Simulation summary

Formula; Case; Functional; Remark; ΔE of reaction with adsorbates at infinite separation [eV]
reaction Al(CH3)* → Al* + CH3* on Al/Ni-terminated NiAl(110) precovered with 12.8 Al per nm²; supercell area of 0.94 nm²; r²SCAN+rVV10//rev-vdW-DF2; "this method puts whole depositions too far uphill; the surface itself rearranges"; 0.40